{"formula": "Zr2Co2Li", "sg": "Immm", "case": "-3% uniaxial strain along [010]", "xc": "mBEEF", "remark": "doubtful: the average over energy may be far from the value at the Fermi level itself, and can even change the other way", "density of states within about 0.2 eV of the Fermi level [states/eV per atom]": 0.810}
{"formula": "monoclinic Ir₂NiAg₃", "sg": "C2/m", "xc": "DFT (LDA)", "density of states within about 0.2 eV of the Fermi level [states/eV per atom]": 1.266}
{"formula": "trigonal Hf₂RhCu₃Al₂", "sg": "P3m1", "xc": "optPBE-vdW", "density of states within about 0.2 eV of the Fermi level [states/eV per atom]": 0.515}
{"formula": "tetragonal CrCo₂PdN", "sg": "P4/mmm", "xc": "LAK", "density of states within about 0.2 eV of the Fermi level [states/eV per atom]": 0.568, "spin polarisation near the Fermi level [%]": 12.19, "largest spin moment on one atom [μB]": 3.172}
{"formula": "tetragonal Hf₅WCo₄", "sg": "P4/mmm", "xc": "DFT-r2SCAN", "density of states within about 0.2 eV of the Fermi level [states/eV per atom]": 0.551, "spin polarisation near the Fermi level [%]": 33.15, "largest spin moment on one atom [μB]": 1.405}
{"formula": "tetragonal V₂CrMo", "sg": "P4/mmm", "case": "on the lattice of V2CrMn", "xc": "DFT-PBEsol", "density of states within about 0.2 eV of the Fermi level [states/eV per atom]": 0.642, "mean Fermi velocity [10⁵ m/s]": 6.451, "shear modulus (Hill average) [GPa]": 111.3, "Young's modulus (Hill average) [GPa]": 302.9, "elastic constant C11 [GPa]": 500.3, "elastic constant C12 [GPa]": 336.7}
{"formula": "cubic LiAg₃", "sg": "Pm3̄m", "case": "on the lattice of PtAg3", "xc": "WC", "density of states within about 0.2 eV of the Fermi level [states/eV per atom]": 0.277, "mean Fermi velocity [10⁵ m/s]": 9.760}
{"formula": "rhombohedral Nb₂Fe₃Co", "sg": "R3̄m", "xc": "MS-PBEl", "density of states within about 0.2 eV of the Fermi level [states/eV per atom]": 0.998, "spin polarisation near the Fermi level [%]": -2.45, "largest spin moment on one atom [μB]": 1.810}
{"formula": "tetragonal Mg₄Bi₂N", "sg": "I4/mmm", "xc": "DFT-HSE06", "density of states within about 0.2 eV of the Fermi level [states/eV per atom]": 0.256}
{"formula": "cubic MgIn₇", "sg": "Fm3̄m", "xc": "HSE12s", "remark": "doubtful", "density of states within about 0.2 eV of the Fermi level [states/eV per atom]": 0.481}
{"formula": "monoclinic NbMn₂Te₆", "sg": "C2/m", "case": "-0.8% biaxial strain in the (010) plane", "xc": "DFT-HSE06", "density of states within about 0.2 eV of the Fermi level [states/eV per atom]": 0.451, "spin polarisation near the Fermi level [%]": 30.64, "largest spin moment on one atom [μB]": 3.927}
{"formula": "Ca5In4Al", "sg": "P4/mmm", "xc": "M06-SX", "density of states within about 0.2 eV of the Fermi level [states/eV per atom]": 0.308}
{"formula": "tetragonal Ba₂Pd₄Zn₃Ga", "sg": "P4̄m2", "xc": "MN12-SX", "density of states within about 0.2 eV of the Fermi level [states/eV per atom]": 0.376}
{"formula": "PbSb3", "sg": "R-3m", "xc": "SCAN+rVV10", "density of states within about 0.2 eV of the Fermi level [states/eV per atom]": 0.341}
{"formula": "orthorhombic GeTe", "sg": "Pmma", "xc": "mBEEF", "density of states within about 0.2 eV of the Fermi level [states/eV per atom]": 0.196, "mean Fermi velocity [10⁵ m/s]": 4.697}
{"formula": "tetragonal TiAu₄", "sg": "I4/m", "case": "-1% biaxial strain in the (001) plane", "xc": "optPBE-vdW", "remark": "doubtful: the average over energy may be far from the value at the Fermi level itself, and can even change the other way", "density of states within about 0.2 eV of the Fermi level [states/eV per atom]": 0.758}